Calculated properties

Sc₄InN₅ [I4/m, #87], Ti-for-Sc substitution, 1-in-12 replacement by PBE (remark: doubtful) → net spin moment of the cell 0.141 μB, largest spin moment on one atom 0.031 μB
Al₄SiO₈ [C2/m, #12], neutral vacant Al site (4-fold site), supercell of 26 atoms by PBEsol → net spin moment of the cell 3 μB, largest spin moment on one atom 0.547 μB